First-principles data

Formula; Space group; System; Functional; Remark; Result
GaAs; F-43m; Sc_Ga at the (110) APB, after sliding sideways from the ideal structure, charge 0; r2SCAN (VASP); "not checked against measurements; the reference site may not be converged"; "segregation energy (on the site nearest the fault plane, negative if bound) 0.781 eV; segregation energy (on the lowest site near the fault, negative if bound) -0.104 eV"
HfO2 (polar orthorhombic Pca2₁) doped with Sr on 6.25% of the cation sublattice and charge-balanced by vacancies on 3.12% of O sites; -; (111) film at +2% biaxial strain, one quasi-random Hf30Sr2O62 cell; HSE06 on r2SCAN+rVV10 geometries; "not checked against measurements; the polar phase is strongly distorted"; computed band gap (counting any defect levels) 5.5 eV
low-density amorphous InGaZnO4 (5.24 g/cm³); -; "Zn atom (bonded to 4 O; 3.07 Å from the defect) at an O vacancy (charge 0; the missing O was bonded to 2 Ga and 1 Zn; nearest metals Ga at 1.5 Å, Ga at 1.6 Å, Zn at 1.9 Å, Zn at 3.1 Å and Ga at 3.7 Å)"; LAK on r2SCAN geometries; "such values missed their lab check; a learned potential made the glass"; quadrupole coupling C_Q of ⁶⁷Zn 29.5 MHz
gas-phase reaction cyclo[CH2CH2CH2CH2CH2CH2CHCH] → cyclo[CH2CH2CH2CHCH2CH2CHCH] + H; -; -; r2SCAN-D4//PBE0-D3(BJ); not checked against measurements; reaction enthalpy at 298 K 359.7 kJ/mol
Ru(0001), with a quarter layer of O in hcp hollows (2×2); -; "surface O atom (bonded to 3 Ru, and to Si of the adsorbate; 0.2 Å above the adsorbate-free surface's top heavy atom) beside reacted SiHMe3 (split into C3H9Si (on O) and H (on Ru)), coverage 0.99 per nm²"; RPBE ΔSCF on r2SCAN+rVV10 geometries; "its lab check passed, but had no case like this; other products may be lower"; core-level O 1s binding energy (from the Fermi level, calibrated to one measured line) 531.24 eV
monoclinic HfO2; P21/c; Au on Hf's site, net spin 1 μB at charge 0 and 0 μB at charge -1; DD-r2SCAN; "one charge is never the lowest (negative U); such values missed their lab check"; "vertical emission energy if radiative (electron capture at charge 0) 3.46 eV; vertical photoionization energy (electron release from charge -1) 6.26 eV"
In-Ga-Zn oxide (amorphous, 10:1:1 metal atomic ratio); -; "O atom (bonded to 3 In and 1 Zn; 3.43 Å from the defect) at interstitial H (charge +1; as a hydroxyl; nearest metals In at 2.5 Å, In at 2.7 Å, Ga at 2.7 Å, In at 2.8 Å and In at 2.9 Å)"; r²SCAN; "not checked against measurements; a learned potential made the glass; includes a lasting rearrangement of the glass; without the cell's charged background, about 0.2 eV higher per unit of positive charge; with the core hole its sign may differ"; "initial-state O 1s binding-energy shift (relative to its element's mean in the defect-free film) 0.41 eV; initial-state O 1s binding-energy shift (relative to the same atom without the defect) 0.10 eV"
cerium-doped Hf0.5Zr0.5O2 in the polar Pca2_1 phase, Ce on 25% of cation sites; -; stress-free, one quasi-random Hf12Zr12Ce8O64 cell, uniform polarization reversal through the tetragonal structure; r2SCAN+rVV10; -; "mean travel of the anions relative to the cations 0.454 Å; effective charge of an anion over its travel -1.94 e"
Ti-doped m-ZrO2 (P21/c), 6.25 cat% Ti; -; clamped to the polar phase's (111) plane at -1% biaxial strain, in its own lowest orientation, one quasi-random Zr30Ti2O64 cell; HSE06 on r2SCAN+rVV10 geometries; "not checked against measurements; the monoclinic phase is strongly distorted"; "highest filled level relative to the polar Pca21 film's (aligned at the anions) -0.21 eV; lowest empty level relative to the polar Pca21 film's (aligned at the anions) 0.15 eV"
BF3 on amorphous SiO2 with 4.1 Si-CH3 groups/nm²; -; coverage 0.69 per nm², intact; r2SCAN+rVV10; "not checked against measurements; one small patch, and a learned potential made the glass; at best metastable, as a reacted form is lower in r2SCAN+rVV10"; adsorption energy (negative if bound) -0.45 eV
In-Ga-Zn oxide (amorphous, 3:2:1 metal atomic ratio); -; "O atom (bonded to 3 In; 2.53 Å from the defect) at an O vacancy (charge +2; the missing O was bonded to 4 In; nearest metals In at 2.4 Å, In at 2.6 Å, In at 2.6 Å, In at 2.7 Å and Ga at 3.8 Å)"; r²SCAN; "such values missed their lab check; a learned potential made the glass"; "quadrupole coupling C_Q of ¹⁷O 6.93 MHz; field-gradient asymmetry η 0.62"
W adatom at the S surface of suspended single-layer Janus 2H-WSSe; -; -; r2SCAN+rVV10 with spin–orbit coupling; "the same atoms are lower as another defect; such values missed their lab check"; "transition level above valence band (+1/0) 0.19 eV; transition level below conduction band (+1/0) 1.39 eV; transition level relative to the vacuum level (+1/0) -5.24 eV; transition level above valence band (0/-1) 1.41 eV; transition level below conduction band (0/-1) 0.17 eV; transition level relative to the vacuum level (0/-1) -4.02 eV"
CuAl2; I4/mcm; magnesium-on-aluminum substitution; LAK + defect scattering theory; not checked against measurements; residual resistivity in the dilute limit (averaged over directions) 2.56 μΩ cm per at.%
Mo; Im-3m; free-standing 3 nm thick (111) film, 33 atomic layers, 300 K, current along [10-1], by projection on atomic spheres; r²SCAN; -; "share of the ballistic conductance (layer 7 from the top) 2.4 %; share of the ballistic conductance (layer 8 from the top) 3.0 %; share of the ballistic conductance (layer 9 from the top) 2.7 %; share of the ballistic conductance (layer 10 from the top) 3.4 %; share of the ballistic conductance (layer 11 from the top) 2.8 %; share of the ballistic conductance (layer 12 from the top) 3.2 %"
bare Cu(111) slab; -; "reaction Hf(MeCp)2Me(OMe) → Hf(MeCp)2(OMe)* + Me* (Hf(MeCp)2Me(OMe) = methoxo(methyl)bis(methylcyclopentadienyl)hafnium) at a full inhibitor layer of butanethiol (bound by BuSH → C4H9S* + ½ H2; 6.1 per nm²), less one molecule per cell,, 1.48 nm² cell, gas at 10 Pa"; transition-state theory on rev-vdW-DF2//r2SCAN+rVV10; "not checked against measurements; a lower path may exist; a product has no bond to the surface, and might desorb; a surface atom is drawn up, over an unknown barrier; an unconfirmed saddle; the product can fall back, so it assumes a further step that takes 1 s; with estimated vibrations"; "log10 of the net rate per site in s⁻¹, ignoring competing reactions (150 °C) -32.7; log10 of the net rate per site in s⁻¹, ignoring competing reactions (250 °C) -27.5; log10 of the net rate per site in s⁻¹, ignoring competing reactions (350 °C) -25.3"
OH/H-terminated Si(100)-(2×1) (one of each per dimer, all OH on the same side of the dimer row); -; F atom (bonded to Si of the surface) of reacted NF3 (split into N (on Si) and 3 × F (on Si)), coverage 0.85 per nm²; r2SCAN ΔSCF on r2SCAN+rVV10 geometries; other products may be lower; core-level F 1s binding energy (from the vacuum level of the adsorbate-free surface, calibrated to one measured line) 689.83 eV
gas-phase dissociative ionization e⁻ + iPrOH → CH3CHOH⁺ + CH3 + 2 e⁻; -; parent molecule: isopropanol; r2SCAN-D4//ωB97X-D3(BJ); -; thermochemical threshold energy at 0 K 10.08 eV
bare Pt(111) slab; -; reaction RuCp2 → Ru(C5H5)* + C5H5* (RuCp2 = bis(cyclopentadienyl)ruthenium), 1.07 nm² cell, gas at 10 Pa; transition-state theory on rev-vdW-DF2//r2SCAN+rVV10; "this method missed its lab check on sticking probabilities; a higher saddle may lie on the way; crowded by its periodic images; its electronic state is in doubt; the adsorbed molecule has a nearly broken bond"; "Arrhenius activation energy of the reaction from the adsorbed state (250 °C) 0.22 eV; log10 of the rate constant of the reaction from the adsorbed state in s⁻¹ (250 °C) 11.6"
unsupported (100) slab of rutile TiO2 (space group P42/mnm) containing 6 cation layers; -; 2×2 cell, with 3 × (O replaced by 2 F) on each face per 54 Å² cell; PBEsol on r2SCAN+rVV10 geometries; "not checked against measurements; these methods wrongly put other TiO2 phases below rutile"; energy relative to the bulk rutile (P42/mnm) phase and free HF and H2O at 0 K -106.4 meV per cation
(111) twin in C54 TiSi2; -; with a the shortest axis and c the longest; PBEsol; "not checked against measurements; the cut leaves faces that lie above the crystal's plain ones"; work of separation 3.50 J/m²
the gas-phase ligand exchange BCl3 + SiH4 → BHCl2 + SiH3Cl; -; -; ωB97M-V//ωB97X-D3(BJ); not checked against measurements; activation enthalpy at 298 K (from separated reactants, singlet path) 96.8 kJ/mol
hydroxyl-terminated α-Al2O3(0001), 15.3 bridging OH per nm²; -; reaction O-H* + AlBr3 → O-AlBr2* + HBr (first ligand exchange), 1.37 nm² cell; HSE06-D3(BJ)//r2SCAN+rVV10; not checked against measurements; "adsorption energy before reaction (negative if bound) -3.27 eV; reaction energy (from the separated reactants to the separated products) -1.79 eV; reaction energy (from the separated reactants to the separated products, at the best site found) -1.85 eV; reaction energy (from the separated reactants to the adsorbed products, before desorption) -2.41 eV; desorption energy of the gaseous product 0.63 eV"
gas-phase dissociation SnMe3 → SnMe2 + CH3; -; -; PBE0-D3(BJ)//ωB97X-D3(BJ); not checked against measurements; bond dissociation energy at 0 K 1.69 eV
gas-phase dissociation WOCl4(NHMe2) → WOCl3(NHMe2) + Cl; -; -; r2SCAN-D4//ωB97X-D3(BJ); not checked against measurements; bond dissociation energy at 0 K 2.57 eV
indium zinc oxide (amorphous, 1 In per 1 Zn); -; "In atom (neighbours O at 2.12, 2.12, 2.21 and 2.24 Å; nearest metal In at 3.13 Å; 2.05 Å from the defect) at an O vacancy (charge +1; the missing O was bonded to 3 In; nearest metals In at 1.9 Å, In at 2.1 Å, In at 2.7 Å, Zn at 3.0 Å and Zn at 3.3 Å)"; r²SCAN; "not checked against measurements; a learned potential made the glass; this method's Ga and In couplings were 30 to 70% too small in two measured radicals; the isotropic part lacks core polarization; this form is never the stable one in HSE06"; "isotropic ¹¹⁵In hyperfine coupling 1211 MHz; principal ¹¹⁵In hyperfine value (smallest in size) 1151 MHz; principal ¹¹⁵In hyperfine value (middle in size) 1154 MHz; principal ¹¹⁵In hyperfine value (largest in size) 1329 MHz"
trigonally bonded (sp²) a-BN; -; one NH3 molecule, at one cell's bottleneck, in a ring of 7 B and 7 N atoms, centred 1.29 Å from the nearest atom of the undisturbed glass, closest contact N to B 1.45 Å; PBE0-D3(BJ) on r2SCAN+rVV10 geometries; "not checked against measurements; the glass is a bond-switching model; bonds of the glass change; for the intact gas, which may also react with the glass; a lower path may be missing"; "barrier to permeation (highest point of the easiest path through the glass, relative to the free gas) 2.74 eV; barrier to diffusion (highest point of the easiest path through the glass, relative to the lowest site) 4.24 eV"
isolated neutral Cs–Pb diatomic system; -; lowest electronic state found, positive if the Pb end is positive; scalar-relativistic r2SCAN; -; "dipole moment (0.9 Å apart) 0.54 D; dipole moment (1 Å apart) -1.43 D; dipole moment (1.1 Å apart) -2.78 D; dipole moment (1.2 Å apart) -3.78 D; dipole moment (1.3 Å apart) -4.55 D; dipole moment (1.4 Å apart) -5.11 D"
isolated neutral F–Te diatomic system; -; lowest electronic state found, spin-unrestricted; scalar-relativistic r2SCAN; -; "net number of unpaired spins (0.2 Å apart) 1; net number of unpaired spins (0.25 Å apart) 1; net number of unpaired spins (0.3 Å apart) 1; net number of unpaired spins (0.35 Å apart) 1; net number of unpaired spins (0.4 Å apart) 1; net number of unpaired spins (0.45 Å apart) 1"
capture of a free electron by vapor-phase TiCl4(OH2) with dissociation to TiCl4⁻ + H2O; -; -; ωB97M-V//ωB97X-D3(BJ); not checked against measurements; thermochemical threshold energy at 0 K -2.79 eV
indium zinc oxide (amorphous, 1 In per 5 Zn); -; "In atom (bonded to 4 O and 1 H; to 5 O without the defect; 2.10 Å from the defect) at an O vacancy holding one H (charge +1; as H on metal; the missing O was bonded to 3 In; nearest metals In at 2.1 Å, In at 2.2 Å, In at 2.9 Å, In at 3.5 Å and Zn at 3.6 Å)"; r²SCAN; "not checked against measurements; a learned potential made the glass; without the cell's charged background, about 0.2 eV higher per unit of positive charge; with the core hole its sign may differ"; "initial-state In 1s binding-energy shift (relative to its element's mean in the defect-free film) 0.73 eV; initial-state In 1s binding-energy shift (relative to the same atom without the defect) 0.56 eV"
amorphous Si3N4 with 4.3 NH2 and 4.3 NH per 100 Å² of surface; -; "reaction Ru(C6H6)(chd) → Ru(C6H6)* + chd (Ru(C6H6)(chd) = (benzene)(1,3-cyclohexadiene)ruthenium) at a full inhibitor layer of acetylacetone (enol) (bound by Hacac + NH2* → C5H7O2* + NH3; 3.4 per nm²), 1.16 nm² cell, gas at 10 Pa"; transition-state theory on HSE06-D3(BJ)//r2SCAN+rVV10; "not checked against measurements; a structure isn't fully relaxed; from a constrained structure, not a true saddle; its edge-sharing tetrahedra may be unusually reactive; one patch of a glass that a learned potential made; other bonds change too; the slab has a lower form; with estimated vibrations"; log10 of the rate constant of the reaction from the adsorbed state in s⁻¹ (250 °C) -59.5
gas-phase dissociative ionization e⁻ + GaMe2(OPh) → GaMe2 + OPh⁺ + 2 e⁻; -; -; ωB97M-V//ωB97X-D3(BJ); not checked against measurements; thermochemical threshold energy at 0 K 12.02 eV